Ga3AlP2As2 (space group P3m1, No. 156), +2.4% strain along [1-100], no Poisson relaxation by r2SCAN (remark: doubtful) → static relative permittivity 12
MgZn4Se4Te (space group Imm2, No. 44) by PBEsol (remark: doubtful) → static relative permittivity 10
Ba2SiO4 (barium orthosilicate) (space group Fddd, No. 70) by PBEsol → static relative permittivity 11
Na2SrPbI6 (space group R3, No. 146) by PBEsol → static relative permittivity 9
NaBGeO4 (space group I-4, No. 82) by PBEsol → static relative permittivity 6
Pb3O4 (red lead) (space group Pbam, No. 55) by r2SCAN → static relative permittivity 23 [experimental value: Pb3O4 (P42/mbc): static permittivity = 17.8]
Mg2AgInSe4 (space group I-42m, No. 121), (100) biaxial strain, ε = +1.5% by r2SCAN → static relative permittivity 8
CsBeAs (space group C2/m) by r2SCAN → static relative permittivity 9
Sr2Ag2AsPO8 (space group Amm2, No. 38) by PBEsol → static relative permittivity 10
ZrO2 (zirconia) (space group P42/nmc, No. 137), shear strain of +3% between the [100] and [001] directions by r2SCAN → static relative permittivity 50 [experimental value: unstrained ZrO2 (tetragonal, P42/nmc): static permittivity = 26 (ceramic, 298 K, at 100 kHz)]
Ba2Sr4ZrO8 (space group I4/mmm) by r2SCAN → static relative permittivity 20
Sr3OS2 (space group P-3m1, No. 164) by PBEsol → static relative permittivity 17
BaO3 (space group Aea2, No. 41) by PBEsol → static relative permittivity 10
AuGaSe2 (space group C2, No. 5) by PBEsol → static relative permittivity 14
AgAlSiS4 (space group I-4) by r2SCAN+D4 → static relative permittivity 7
KTlSn2Br6 (space group R3, No. 146) by r2SCAN (remark: doubtful: it relaxed to a cell whose proportions differ from the given one's by over 8%) → static relative permittivity 12
CsLiTeBr6 (space group P312, No. 149) by r2SCAN → static relative permittivity 9
BeLiVO4 (space group I-4, No. 82), (100) biaxial strain, ε = +0.75% by PBEsol → static relative permittivity 8
MgCd2S3 (space group P3m1, No. 156), (0001) biaxial strain, ε = -1% by r2SCAN → static relative permittivity 8
double perovskite Ba2YSbO6 (space group Fm-3m, No. 225) by r2SCAN+D3(BJ) → static relative permittivity 21 [experimental value: static permittivity = 25 (cubic)]
α-quartz germanium dioxide, (0001) biaxial strain, ε = +3% by PBEsol → static relative permittivity 6 [experimental value: unstrained GeO2 (phase not stated): static permittivity = 7.44 (in the basal plane, 298 K, infrared)]
Li2RhO2F (space group P-3m1, No. 164) by PBEsol → static relative permittivity 18
Sr2SnO2SeS (space group Cm, No. 8) by r2SCAN → static relative permittivity 17
KCuCl2 (space group I-42d), -0.75% biaxial strain in the (001) plane by r2SCAN → static relative permittivity 9